According to r2SCAN, an O atom (bonded to 2 In, 1 Ga and 1 Zn; 2.80 Å from the defect) at an O vacancy (charge +2; the missing O was bonded to 1 In and 3 Zn; nearest metals In at 2.0 Å, Zn at 2.0 Å, Zn at 2.3 Å, Zn at 3.1 Å and Zn at 3.2 Å) in reduced-density amorphous InGaZnO4 (ρ = 4.75 g cm⁻³) (remark: such values missed their lab check; a learned potential made the glass) has a nuclear quadrupole coupling constant C_Q of ¹⁷O of 2.86 MHz and a quadrupole asymmetry parameter η of 0.59.